Computed values

the gas-phase reaction Bi(tBu)3 → Bi(tBu)2 + tBu
functional: PBE0-D3(BJ)
Bi-C bond length to the leaving ligand in the reactant: 2.320 Å
sum of Wiberg-Mayer bond orders to the leaving ligand: 0.85
reciprocal of the compliance constant of the bond that breaks: 142 N/m
net Bader charge on the leaving group in the reactant: -0.28 e
electronic dissociation energy with fragments kept at their geometries in the reactant: 216 kJ mol⁻¹

gas-phase reaction BiEtCl2 → BiCl2 + Et
functional: PBE0-D3(BJ)
Bi-C bond length to the leaving ligand in the reactant: 2.247 Å
sum of Wiberg-Mayer bond orders to the leaving ligand: 0.92
reciprocal of the compliance constant of the bond that breaks: 173 N/m
net Bader charge on the leaving group in the reactant: -0.23 e
electronic dissociation energy with fragments kept at their geometries in the reactant: 245 kJ mol⁻¹

the gas-phase reaction Bi(nPr)3 → Bi(nPr)2 + nPr
functional: PBE0-D3(BJ)
Bi-C bond length to the leaving ligand in the reactant: 2.268 Å
sum of Wiberg-Mayer bond orders to the leaving ligand: 0.92
reciprocal of the compliance constant of the bond that breaks: 170 N/m
net Bader charge on the leaving group in the reactant: -0.30 e
electronic dissociation energy with fragments kept at their geometries in the reactant: 252 kJ mol⁻¹

gas-phase reaction BiMe2(iPr) → BiMe2 + iPr
functional: PBE0-D3(BJ)
Bi-C bond length to the leaving ligand in the reactant: 2.274 Å
sum of Wiberg-Mayer bond orders to the leaving ligand: 0.90
reciprocal of the compliance constant of the bond that breaks: 167 N/m
net Bader charge on the leaving group in the reactant: -0.28 e
electronic dissociation energy with fragments kept at their geometries in the reactant: 229 kJ mol⁻¹

gas-phase reaction BiMeCl2 → BiCl2 + Me
functional: PBE0-D3(BJ)
Bi-C bond length to the leaving ligand in the reactant: 2.228 Å
sum of Wiberg-Mayer bond orders to the leaving ligand: 0.95
reciprocal of the compliance constant of the bond that breaks: 190 N/m
net Bader charge on the leaving group in the reactant: -0.26 e
electronic dissociation energy with fragments kept at their geometries in the reactant: 259 kJ mol⁻¹